Calculated properties

[MACE-MPA-0 (machine-learned potential)] TiWMn4 in P-3m1: lowest optical-branch frequency at the BZ center (negative for an imaginary mode) = 64.28 1/cm
[r2SCAN+D3(BJ)] Li4NI in P4/nmm: mean atomic volume = 20.5 Å3/atom